| Crystal | Space group | Case | Method | Remark | Result |
|---|---|---|---|---|---|
| step Al(N(CH3)2)* → Al* + N(CH3)2* on the (110) face of IrAl, Al/Ir-terminated | - | - | optB88-vdW//rev-vdW-DF2 | this method puts whole depositions too far uphill | reaction energy (each species adsorbed separately) 0.90 eV |
| SbBr(NH2)⁻ + Br dissociation channel of electron attachment to an isolated SbBr2(NH2) molecule | - | - | B2GP-PLYP-D3(BJ)//ωB97X-D3(BJ) | not checked against measurements | thermochemical threshold energy at 0 K 1.37 eV |
| amorphous In-Ga-Zn-O (In:Ga:Zn = 2:1:3) | - | metal atom (of those within 4 Å) whose 1s level changes most at interstitial H (charge +1) | LAK ΔSCF on r2SCAN geometries | not checked against measurements; a learned potential made the glass; without the cell's charged background, about 0.2 eV higher per unit of positive charge | core-level In 3d binding-energy shift (relative to its element's mean in the defect-free film, mean over 4 sites where that is In) 0.10 eV; core-level In 3d binding-energy shift (relative to its element's mean in the defect-free film, lowest of 4 sites where that is In) -0.53 eV; core-level In 3d binding-energy shift (relative to its element's mean in the defect-free film, highest of 4 sites where that is In) 0.57 eV |
| a vacancy of N at the 180° domain wall on (11-20) in wurtzite AlN | - | the armchair inversion boundary, charge +1, one defect per 107 Å² of wall, wall moving held flat | HSE06 on r2SCAN+rVV10 geometries | not checked against measurements | barrier for the same area of wall without the defect 2.017 eV |
| α-quartz SiO2 | P3221 | As on Si's site next to N on O's site, in its lowest form at each charge | HSE06 hybrid DFT | the supercell may bias an open shell's anisotropy; not checked against measurements | slope of the formation energy with tensile biaxial strain in the (001) plane (charge +1, Fermi level at the valence band top) 28 meV/%; slope of the formation energy with tensile strain under uniaxial stress along [100] (charge +1, Fermi level at the valence band top, minimum over orientations) 7 meV/%; slope of the formation energy with tensile strain under uniaxial stress along [100] (charge +1, Fermi level at the valence band top, maximum over orientations) 26 meV/% |
| B-doped wurtzite AlN with B on 8.33% of cation sites | - | zero pressure, one Al44B4N48 SQS | DFT (PBEsol) | - | static permittivity perpendicular to c (at fixed strain) 8.59; static permittivity along c (at fixed strain) 10.18 |
| trisilicon tetranitride | - | N knock-on, β-Si3N4 structure, on a threefold axis, bonded to 3 Si, 182-atom cell at 0 K, kicked along [-0.73 0.22 0.51 1], 40° from pointing at a bonded neighbour, on a line that passes 0.4 Å from the Si atom 4.3 Å ahead | r2SCAN molecular dynamics | - | greatest kinetic energy of any other atom (after a recoil of 29.7 eV) 5.3 eV; greatest kinetic energy of any other atom (after a recoil of 32.6 eV) 4.6 eV; greatest kinetic energy of any other atom (after a recoil of 35.7 eV) 3.5 eV |
| polar orthorhombic (Pca21) ZrO2 with Gd on 12.5% of the cation sites and compensating vacancies on 3.12% of the O sites | - | (001) film at 0% biaxial strain, one quasi-random Zr28Gd4O62 cell | HSE06 on r2SCAN+rVV10 geometries | not checked against measurements; a more distorted form of the stress-free polar phase is lower; 4f levels left out | calculated band gap (counting any defect levels) 5.01 eV |
| unsupported (101) nanosheet comprising 5 cationic layers of t-HfO2 (P42/nmc) | - | indexed to lattice parameters 3.6, 3.6 and 5.2 Å, peroxo groups on both faces, from 4 added O per 45 Å² cell on each | r2SCAN+rVV10 | not checked against measurements; the film left that phase as it relaxed, and what it became depends on the search | mean bond length of O bound to 3 cations (at the face with the lower vacuum level) 2.09 Å; mean Bader charge of O bound to 3 cations (at the face with the lower vacuum level) -1.29 e; mean bond length of O bound to 4 cations (at the face with the lower vacuum level) 2.17 Å; mean Bader charge of O bound to 4 cations (at the face with the lower vacuum level) -1.34 e; mean bond length of peroxide O bound to 2 cations (at the face with the lower vacuum level) 2.19 Å; mean Bader charge of peroxide O bound to 2 cations (at the face with the lower vacuum level) -0.65 e |
| Ru_1 on clean TaC(100) | - | - | transition-state theory on r2SCAN+rVV10 | this method missed its lab check on barriers; only a scale, as the barrier is under 3 kT | rate per path of hopping in the easiest direction (400 °C) 2.9e+10 s⁻¹ |
| parallel bilayer of MoSe2 with its upper layer shifted 1/6 of the cell's long diagonal from AbA AbA stacking | - | at -1% biaxial strain, sites lettered from the bottom, anions in capitals, AbA BcB is at 1/3 | r2SCAN+rVV10 | not checked against measurements | energy relative to AbA BcB stacking 43.11 meV per unit cell; interlayer spacing between the facing atomic planes 3.621 Å; electrostatic potential step (vacuum above minus below) -7.4 mV |
| amorphous In-Ga-Zn-O (In:Ga:Zn = 5:1:6) | - | O atom (bonded to 2 In and 1 Ga; 2.65 Å from the defect) at an O vacancy holding two H (charge 0; as two H on metals; the missing O was bonded to 3 In; nearest metals In at 2.0 Å, In at 2.4 Å, In at 2.5 Å, In at 2.6 Å and In at 3.1 Å) | HSE06 on r2SCAN geometries | such values missed their lab check; a learned potential made the glass; includes a lasting rearrangement of the glass | quadrupole coupling C_Q of ¹⁷O 5.16 MHz |
| an isolated pair of neutral P and Sb atoms | - | lowest electronic state found, relative to the separate atoms | scalar-relativistic Hartree-Fock | not checked against measurements | interaction energy (0.25 Å apart) 8141.1 eV; interaction energy (0.3 Å apart) 5439.6 eV; interaction energy (0.35 Å apart) 3760.1 eV; interaction energy (0.45 Å apart) 1915.5 eV; interaction energy (0.5 Å apart) 1425.9 eV; interaction energy (0.6 Å apart) 847.5 eV |
| isolated system of one neutral tin atom and one neutral iridium atom | - | lowest-energy electronic solution found, classical scattering integral over the repulsive part of the pair potential, energy as ECM | scalar-relativistic MP2 | not checked against measurements | momentum-transfer cross section (at 100 eV) 5.58 Å²; momentum-transfer cross section (at 300 eV) 3.71 Å² |
| tungsten at a Σ5 coincidence-site-lattice symmetric tilt boundary in fcc Ir, (210) plane and [001] tilt axis | - | sitting substitutionally on Ir positions, solute excess counted as 6.05 solute atoms per nm² | LAK + Landauer transport | the same calculation in r2SCAN missed its lab check on pure metals' clean boundaries; may not be converged | specific resistance added to the clean boundary's 0.652 fΩ m²; specific resistance 1.14 fΩ m²; mean electron reflection probability 69.7 %; Landauer conductance per area 0.6130 ×10¹⁵ S/m² |
| NiSi2 | Fm-3m | free-standing 0.62 nm thick (111) film, 6 atomic layers, both faces Si-terminated and cut 0.78 Å above the next Ni layer, with 8 H atoms/nm² adsorbed in an ordered layer on the top face, 300 K, current along [10-1] | PBEsol on rescaled r2SCAN geometries | not checked against measurements; for the clean film: a slightly lower magnetic state may exist | ratio to the clean film's ballistic conductance (along the same crystal direction) 0.925 |